Simulation summary

1. HoCrO4 (I41/amd): HSE06 with independent particles electronic dielectric constant ε∞ (HSE06, IPA) 4.39, optical absorption coefficient at 193 nm (HSE06 bands) 44.42 per μm
2. Ag2CdSiSe2S2 (C2): DD-r²SCANH with spin-orbit coupling Eg^dir − Eg (DD-r2SCANH) 0.12 eV
3. CuGaGeS4 (I-4): r2SCAN calculated lowest direct bandgap 1.92 eV
4. YNbNi2Sn2 (R3m), temperature: 300, mass of: Y, mass: 45.0: Boltzmann equation in r²SCAN, with Y's mass set to 45 relative coherence contribution to the lattice thermal conductivity at 300 K (BTE, r2SCAN, one element's mass changed) 1.23 %, Γ_4ph/Γ_total of heat-carrying phonons at 300 K (r2SCAN, BTE, mass of one element changed) 2.9 %, phonon mean free path at 50% cumulative lattice thermal conductivity at 300 K (BTE, r2SCAN, one element's mass changed) 55.6 nm, a-axis lattice thermal conductivity κ_lat at 300 K with mass substitution on one element (r2SCAN, phonon BTE) 8.95 W/(m·K), b-axis lattice thermal conductivity at 300 K (BTE, r2SCAN) with the atomic mass of one element changed 8.95 W/(m·K), κL along c at 300 K (r2SCAN BTE, mass of one atomic species changed) 6.60 W/(m·K)
5. PdBi (P2_1/c): r2SCAN density 12.23 g/cm^3, crystal binding energy relative to isolated atoms 3.45 eV per atom, DOS at EF 0.44 per eV per atom; vs measured: PdBi (sobolevskite, P63/mmc): density 11.88 g/cm³ (X-ray density)
6. HfTaPd6 (P4/mmm): r2SCAN density 13.35 g/cm^3, energy above the lowest-energy combination of other phases 29 meV atom⁻¹, crystal binding energy relative to isolated atoms 5.52 eV per atom, DOS at EF 0.33 per eV per atom
7. Hf2Te (C2/m): G0W0 from r²SCAN τe at 2 eV (G₀W₀) 4.9 fs, G₀W₀ IMFP for 2 eV electrons 1.3 nm, G₀W₀ IMFP for 5 eV electrons 0.3 nm, hot-hole lifetime at 2 eV (G0W0) 3.4 fs, G0W0 hole inelastic mean free path at 2 eV 0.7 nm
8. CuSi2P3 (Cc): r2SCAN κ_lat along the a axis at 300 K from the phonon Boltzmann equation in r2SCAN 25.99 W/(m·K), r2SCAN lattice thermal conductivity κL in the b direction at 300 K from the phonon Boltzmann equation 22.62 W/(m·K), κL along c at 300 K (r2SCAN-BTE) 24.63 W/(m·K), mean free path above which phonons carry half of the heat at 300 K (Boltzmann transport, r²SCAN) 511.2 nm, κL (avg., isotopically pure, 300 K, r2SCAN-BTE) 24.79 W/(m·K), four-phonon contribution to the total scattering rate of heat-carrying phonons at 300 K (r2SCAN) 4.77 %
9. Y2FeCrO6 (P2_1/c): r2SCAN maximum on-site magnetic moment 3.86 μ_B, saturation magnetization 0.21 T, E(lowest non-FM order) − E(FM) -77 meV per magnetic atom
10. GeTe2 (I-42d): HSE06 calculated lowest direct bandgap 1.59 eV
11. erbium aluminate perovskite: a thermal average over PBEsol's bands (fitted to HSE06's) m*_cond (electrons, HSE06 bands) 1.620 m_e
12. cadmium orthogermanate (Pnma): r2SCAN lattice contribution to the thermal conductivity at 300 K, maximized over direction (Boltzmann equation, r2SCAN functional) 2.27 W/(m·K)